{"formula": "SnSO4F2", "sg": "P2_1/c, No. 14", "xc": "r²SCAN+rVV10", "density [g/cm³]": 3.88, "energy above competing phases [meV/atom]": 31, "cohesive energy [eV/atom]": 4.30}
{"formula": "Pt7Te2", "sg": "R32", "xc": "r²SCAN+D4", "density [g/cm³]": 17.54, "energy above competing phases [meV/atom]": 163, "states at Fermi level [per eV per atom]": 0.57}
{"formula": "KRbO", "sg": "Pnma, No. 62", "xc": "r²SCAN", "density [g/cm³]": 3.66, "energy above competing phases [meV/atom]": 7, "cohesive energy [eV/atom]": 2.58}
{"formula": "CrMn11P23N", "sg": "P1", "xc": "r²SCAN", "density [g/cm³]": 4.69, "energy above competing phases [meV/atom]": 89, "cohesive energy [eV/atom]": 3.75, "states at Fermi level [per eV per atom]": 0.14}